Q: What does r2SCAN give for carbon hopping between interstitial positions in Al₃Ru₂ (I4/mmm, No. 139) (rate-limiting transition state for 3D diffusion, C with 1 Ru and 3 Al neighbors)?
A: The energy ħω of the lower of the two C modes transverse to the diffusion path (frozen lattice) is 54 meV and the energy ħω of the higher of the two C modes transverse to the diffusion path (frozen lattice) is 108 meV.

Q: What does r2SCAN give for Cᵢ in nickel monosilicide (Pnma, No. 62) (energetically preferred site, C with 3 Si and 3 Ni neighbors)?
A: The ħω_min of the three C normal modes (frozen host) is 66 meV, the second-lowest of the three local vibrational mode energies of C (host atoms fixed) is 80 meV and the highest vibrational mode energy ħω of C (host atoms fixed) is 94 meV.